Ge3Ir4RhY2 (space group P-4m2, tetragonal) | r²SCAN | colour CIELAB (L*): 76 | colour CIELAB (a*): 1 | colour CIELAB (b*): 2 | colour CIELAB (C*): 2
Bi5In5Sn2 (space group C2/m, monoclinic) | r²SCAN+rVV10 | colour CIELAB (L*): 91 | colour CIELAB (a*): 1 | colour CIELAB (b*): 1 | colour CIELAB (C*): 1
Mg2Pd4SnY (space group R-3m, rhombohedral) | r²SCAN | colour CIELAB (L*): 76 | colour CIELAB (a*): 11 | colour CIELAB (b*): 3 | colour CIELAB (C*): 12
HfAuZn (space group P63/mmc) | r²SCAN | colour CIELAB (L*): 81 | colour CIELAB (a*): -1 | colour CIELAB (b*): 8 | colour CIELAB (C*): 8
LaRhSi2 (space group Pnma, orthorhombic) | r²SCAN | colour CIELAB (L*): 74 | colour CIELAB (a*): 0.00 | colour CIELAB (b*): 2 | colour CIELAB (C*): 2
Ga2Ir7La3 (space group R-3m, rhombohedral) | r²SCAN | colour CIELAB (L*): 83 | colour CIELAB (a*): 0.00 | colour CIELAB (b*): 5 | colour CIELAB (C*): 5
SrIrO3 (space group R-3c) | r²SCAN | colour CIELAB (L*): 63 | colour CIELAB (a*): 1 | colour CIELAB (b*): 3 | colour CIELAB (C*): 3
NbPdS2 (space group P63/mmc, hexagonal) | r²SCAN | colour CIELAB (L*): 64 | colour CIELAB (a*): 3 | colour CIELAB (b*): 2 | colour CIELAB (C*): 4
VAl2 (space group I41/amd) | r²SCAN | colour CIELAB (L*): 74 | colour CIELAB (a*): 1 | colour CIELAB (b*): 5 | colour CIELAB (C*): 5
Pt2RuY3 (space group Cmmm, orthorhombic) | r²SCAN | colour CIELAB (L*): 77 | colour CIELAB (a*): 1 | colour CIELAB (b*): 9 | colour CIELAB (C*): 9
AlPtYb (space group Pnma, orthorhombic) | r²SCAN | colour CIELAB (L*): 78 | colour CIELAB (a*): 7 | colour CIELAB (b*): 0.00 | colour CIELAB (C*): 7
BaGeRhZn2 (space group P4/mmm, tetragonal) | r²SCAN | colour CIELAB (L*): 72 | colour CIELAB (a*): 0.00 | colour CIELAB (b*): -4 | colour CIELAB (C*): 5